{"formula": "orthorhombic vanadium copper boride (V5CuB6)", "sg": "Amm2", "xc": "r²SCAN", "W_ad on MgO(001) (r2SCAN) [J m⁻²]": 2.42, "W_ad/W_coh on MgO(001) (r2SCAN)": 0.37}
{"formula": "cubic Na2S(110)/antifluorite Na2Te(110) interface, coincidence cell 3", "xc": "r2SCAN+rVV10 with HSE06 band edges", "band offset VBM(Na2S) − VBM(Na2Te) [eV]": -0.453, "band offset CBM(Na2S) − CBM(Na2Te) [eV]": 0.413}